{"compound": "amorphous mixed oxide of indium, gallium and zinc in the atomic proportions 1:4:1", "system": "Ga atom (with a share of the trapped electrons; neighbours O at 1.87, 1.94 and 1.95 Å; nearest metal Ga at 2.46 Å; 1.35 Å from the defect) at an O vacancy (charge 0; the missing O was bonded to 3 Ga; nearest metals Ga at 1.4 Å, Ga at 1.7 Å, Ga at 2.0 Å, Ga at 3.3 Å and Ga at 3.7 Å)", "method": "r2SCAN meta-GGA", "remark": "a learned potential made the glass; includes a lasting rearrangement of the glass", "gain of s electrons in the atom's sphere (relative to the same atom without the defect)": 0.07}
{"compound": "amorphous In-Ga-Zn oxide (In:Ga:Zn = 1:3:2)", "system": "Zn atom (with a share of the trapped electrons; neighbours O at 1.94 and 1.98 Å; nearest metal Ga at 2.43 Å; 1.22 Å from the defect) at an O vacancy with one H 3.9 Å away (charge -1; as H on metal; the missing O was bonded to 2 Ga and 1 Zn; the metals nearest to the vacant site are Zn at 1.2 Å, Ga at 1.8 Å, Ga at 2.2 Å, Zn at 3.1 Å and Zn at 3.6 Å)", "method": "r2SCAN meta-GGA", "remark": "a learned potential made the glass; metals trap two of the electrons, and in HSE06 such forms are almost never as stable as charge +1; includes a lasting rearrangement of the glass", "gain of s electrons in the atom's sphere (relative to the same atom without the defect)": 0.12}
{"compound": "amorphous In-Ga-Zn oxide (In:Ga:Zn = 3:1:1)", "system": "Zn atom (with a share of the trapped electrons; neighbours O at 1.98, 1.99 and 2.04 Å; nearest metal In at 2.57 Å; 1.54 Å from the defect) at an O vacancy (charge 0; the missing O was bonded to 2 In and 2 Zn; nearest metals Zn at 1.5 Å, In at 1.9 Å, In at 2.3 Å, Zn at 2.3 Å and Zn at 3.5 Å)", "method": "r2SCAN meta-GGA", "remark": "a learned potential made the glass; it may ionize in a larger cell", "gain of s electrons in the atom's sphere (relative to the same atom without the defect)": 0.05}
{"compound": "a-GaZnO (Ga:Zn = 5:1)", "system": "Ga atom (with a share of the trapped electrons; neighbours O at 1.90, 1.93 and 2.04 Å; nearest metal Ga at 2.51 Å; 2.11 Å from the defect) at an O vacancy holding one H (charge -1; as H on metal; the missing O was bonded to 3 Ga; nearest metals Ga at 1.6 Å, Ga at 2.1 Å, Ga at 2.2 Å, Zn at 3.2 Å and Ga at 3.6 Å)", "method": "r2SCAN meta-GGA", "remark": "a learned potential made the glass; metals trap two of the electrons", "gain of s electrons in the atom's sphere (relative to the same atom without the defect)": 0.19}
{"compound": "a-InGaO (In:Ga = 1:5)", "system": "In atom (with a share of the trapped electrons; neighbours O at 2.10, 2.12, 2.15 and 2.24 Å; nearest metal Ga at 2.62 Å; 5.06 Å from the defect) at interstitial H (charge -1; as a hydroxyl; nearest metals In at 2.5 Å, Ga at 2.6 Å, Ga at 2.6 Å, In at 3.0 Å and Ga at 3.2 Å)", "method": "r2SCAN meta-GGA", "remark": "a learned potential made the glass; metals trap two of the electrons, and in HSE06 such forms are almost never as stable as charge +1", "gain of s electrons in the atom's sphere (relative to the same atom without the defect)": 0.07}
{"compound": "amorphous mixed oxide of indium, gallium and zinc in the atomic proportions 1:2:1", "system": "Ga atom (with a share of the trapped electrons; neighbours O at 1.83, 1.83 and 1.96 Å; nearest metal In at 2.63 Å; 1.67 Å from the defect) at an O vacancy with one H 3.9 Å away (charge -1; as H on metal; the missing O was bonded to 1 In and 2 Ga; the metals nearest to the vacant site are In at 1.4 Å, Ga at 1.7 Å, Zn at 2.2 Å, Ga at 2.8 Å and Zn at 3.6 Å)", "method": "r2SCAN meta-GGA", "remark": "a learned potential made the glass; metals trap two of the electrons, and in HSE06 such forms are almost never as stable as charge +1", "gain of s electrons in the atom's sphere (relative to the same atom without the defect)": 0.06}
{"compound": "amorphous mixed oxide of indium, gallium and zinc in the atomic proportions 5:1:6", "system": "Zn atom (with a share of the trapped electrons; neighbours O at 1.97, 2.01 and 2.16 Å; nearest metal In at 2.71 Å; 1.57 Å from the defect) at an O vacancy (charge 0; the missing O was bonded to 3 In and 1 Zn; nearest metals Zn at 1.6 Å, In at 2.1 Å, In at 2.3 Å, In at 2.8 Å and In at 2.9 Å)", "method": "r2SCAN meta-GGA", "remark": "a learned potential made the glass", "gain of s electrons in the atom's sphere (relative to the same atom without the defect)": 0.07}
{"compound": "amorphous mixed oxide of indium, gallium and zinc in the atomic proportions 1:1:4", "system": "Zn atom (with a share of the trapped electrons; neighbours O at 1.98, 2.04 and 2.07 Å; nearest metal Zn at 2.60 Å; 1.57 Å from the defect) at an O vacancy (charge 0; the missing O was bonded to 4 Zn; nearest metals Zn at 1.6 Å, Zn at 1.9 Å, Zn at 1.9 Å, Zn at 3.0 Å and In at 3.6 Å)", "method": "r2SCAN meta-GGA", "remark": "a learned potential made the glass", "gain of s electrons in the atom's sphere (relative to the same atom without the defect)": 0.07}
{"compound": "amorphous In-Ga-Zn oxide (In:Ga:Zn = 10:1:1)", "system": "In atom (with a share of the trapped electrons; neighbours O at 2.09, 2.21, 2.32 and 2.38 Å; nearest metal In at 3.03 Å; 2.85 Å from the defect) at interstitial H (charge -1; as a hydroxyl; nearest metals Zn at 2.5 Å, In at 2.6 Å, In at 2.8 Å, In at 2.9 Å and In at 3.3 Å)", "method": "r2SCAN meta-GGA", "remark": "a learned potential made the glass; it may ionize in a larger cell; metals trap two of the electrons, and in HSE06 such forms are almost never as stable as charge +1", "gain of s electrons in the atom's sphere (relative to the same atom without the defect)": 0.13}
{"compound": "amorphous In-Ga-Zn oxide (In:Ga:Zn = 1:1:2)", "system": "Zn atom (with a share of the trapped electrons; neighbours O at 1.97, 2.01 and 2.49 Å; nearest metal Ga at 2.58 Å; 1.67 Å from the defect) at an O vacancy with one H 2.2 Å away (charge -1; as H on metal; the missing O was bonded to 2 Ga and 1 Zn; the metals nearest to the vacant site are Ga at 1.6 Å, Zn at 1.7 Å, Ga at 2.7 Å, Zn at 3.1 Å and Zn at 3.2 Å)", "method": "r2SCAN meta-GGA", "remark": "a learned potential made the glass; metals trap two of the electrons, and in HSE06 such forms are almost never as stable as charge +1; includes a lasting rearrangement of the glass", "gain of s electrons in the atom's sphere (relative to the same atom without the defect)": 0.07}
{"compound": "amorphous mixed oxide of indium, gallium and zinc in the atomic proportions 2:3:1", "system": "Zn atom (with a share of the trapped electrons; neighbours O at 1.92, 1.93 and 1.98 Å; nearest metal Ga at 2.32 Å; 4.32 Å from the defect) at interstitial H (charge -1; as a hydroxyl; nearest metals In at 2.6 Å, Ga at 2.8 Å, In at 2.9 Å, Ga at 3.0 Å and In at 3.1 Å)", "method": "r2SCAN meta-GGA", "remark": "a learned potential made the glass; metals trap two of the electrons, and in HSE06 such forms are almost never as stable as charge +1; includes a lasting rearrangement of the glass", "gain of s electrons in the atom's sphere (relative to the same atom without the defect)": 0.10}
{"compound": "amorphous mixed oxide of indium, gallium and zinc in the atomic proportions 3:2:1", "system": "Ga atom (with a share of the trapped electrons; neighbours O at 1.86, 1.93 and 2.14 Å; nearest metal Zn at 2.33 Å; 1.82 Å from the defect) at an O vacancy holding one H (charge -1; as H on metal; the missing O was bonded to 1 In, 1 Ga and 2 Zn; nearest metals Ga at 1.8 Å, Zn at 1.8 Å, In at 2.4 Å, Zn at 2.4 Å and Ga at 2.6 Å)", "method": "r2SCAN meta-GGA", "remark": "a learned potential made the glass; it may ionize in a larger cell; metals trap two of the electrons, and in HSE06 such forms are almost never as stable as charge +1", "gain of s electrons in the atom's sphere (relative to the same atom without the defect)": 0.16}
{"compound": "amorphous mixed oxide of indium, gallium and zinc in the atomic proportions 2:1:3", "system": "In atom (with a share of the trapped electrons; neighbours O at 2.10, 2.10 and 2.38 Å; nearest metal Zn at 2.64 Å; 1.61 Å from the defect) at an O vacancy (charge 0; the missing O was bonded to 2 In and 2 Zn; nearest metals In at 1.6 Å, Zn at 1.8 Å, In at 2.3 Å, Zn at 2.5 Å and Zn at 3.4 Å)", "method": "r2SCAN meta-GGA", "remark": "a learned potential made the glass", "gain of s electrons in the atom's sphere (relative to the same atom without the defect)": 0.15}